{"formula": "Ti2V2SiC3", "sg": "P63/mmc, No. 194", "case": "neutral silicon vacancy (Vac_Si), Si-rich limit", "xc": "r²SCAN", "E_form [eV]": 1.18}
{"formula": "Y2Pt3In5", "sg": "Cmc21, No. 36", "case": "neutral yttrium vacancy (V_Y), Y-rich limit", "xc": "r²SCAN", "E_form [eV]": 2.64}
{"formula": "Ba3Lu2O6", "sg": "I4/mmm, No. 139", "case": "neutral oxygen vacancy (V_O), O-rich limit", "xc": "r²SCAN", "E_form [eV]": 6.03}
{"formula": "antiperovskite Ca3GeN", "case": "neutral nitrogen vacancy (V_N), N-rich limit", "xc": "r²SCAN", "E_form [eV]": 1.36}
{"formula": "YTiNbO6", "sg": "Pna21", "case": "neutral O vacancy, O-rich", "xc": "r2SCAN+U", "E_form [eV]": 6.19}
{"formula": "Cs2Ag2ZrTe4", "sg": "C222, No. 21", "case": "neutral silver vacancy (V_Ag), Ag-rich limit", "xc": "r2SCAN+rVV10", "E_form [eV]": 1.27}
{"formula": "Ti3Ir2In3", "sg": "P-62m, No. 189", "case": "neutral indium vacancy (V_In), In-rich limit", "xc": "r²SCAN", "E_form [eV]": 1.98}
{"formula": "BiS2", "sg": "C2/m, No. 12", "case": "neutral sulfur vacancy (V_S), S-rich limit", "xc": "r2SCAN+rVV10", "E_form [eV]": 0.67}
{"formula": "RbNdW2O8", "sg": "C2/c, No. 15", "case": "neutral oxygen vacancy (V_O), O-rich limit", "xc": "r²SCAN", "E_form [eV]": 5.47}
{"formula": "Er3Fe4Ge4", "sg": "Immm, No. 71", "case": "neutral iron vacancy (V_Fe), Fe-rich limit", "xc": "r²SCAN", "E_form [eV]": 0.56}
{"formula": "BiAs", "sg": "R3m, No. 160", "case": "neutral bismuth vacancy (V_Bi), Bi-rich limit", "xc": "r2SCAN+rVV10", "E_form [eV]": 2.17}
{"formula": "K4(CO3)2·3H2O", "sg": "C2/c, No. 15", "case": "neutral potassium vacancy (V_K), K-rich limit", "xc": "r²SCAN", "E_form [eV]": 4.46}
{"formula": "Cu2NiSiO5", "sg": "C2/m, No. 12", "case": "neutral oxygen vacancy (V_O), O-rich limit", "xc": "r2SCAN+U", "E_form [eV]": 3.02}
{"formula": "HfMnIr2", "sg": "P4/mmm", "case": "neutral Mn vacancy, Mn-rich", "xc": "r²SCAN", "E_form [eV]": 2.66}
{"formula": "AgCuHgGeS4", "sg": "I-4, No. 82", "case": "neutral sulfur vacancy (V_S), S-rich limit", "xc": "r²SCAN", "E_form [eV]": 1.71}
{"formula": "LaCuTeS", "sg": "P21/c, No. 14", "case": "neutral sulfur vacancy (V_S), S-rich limit", "xc": "r²SCAN", "E_form [eV]": 4.06}
{"formula": "Cu2CdSiTe2Se2", "sg": "Fmm2, No. 42", "case": "neutral selenium vacancy (V_Se), Se-rich limit", "xc": "r2SCAN+rVV10", "E_form [eV]": 2.70}
{"formula": "Pb2Mg(BO3)2", "sg": "C2/m, No. 12", "case": "neutral oxygen vacancy (V_O), O-rich limit", "xc": "r²SCAN", "E_form [eV]": 5.44}
{"formula": "KAuHg", "sg": "Pnma, No. 62", "case": "neutral potassium vacancy (V_K), K-rich limit", "xc": "r²SCAN", "E_form [eV]": 1.56}
{"formula": "CuZn2GaS4", "sg": "I-42m", "case": "neutral S vacancy, S-rich", "xc": "r²SCAN", "E_form [eV]": 3.45}
{"formula": "Zr3SnO8", "sg": "P1", "case": "neutral Zr vacancy, Zr-rich", "xc": "r²SCAN", "E_form [eV]": 15.34}
{"formula": "stannite-type Cu2ZnSiTe4", "case": "neutral tellurium vacancy (V_Te), Te-rich limit", "xc": "HSE06", "E_form [eV]": 2.39}
{"formula": "Pb2GeO4", "sg": "P42/mbc, No. 135", "case": "neutral oxygen vacancy (V_O), O-rich limit", "xc": "r2SCAN+rVV10", "E_form [eV]": 3.62}
{"formula": "La2HgO4", "sg": "C2/m, No. 12", "case": "neutral lanthanum vacancy (V_La), La-rich limit", "xc": "r²SCAN", "E_form [eV]": 12.65}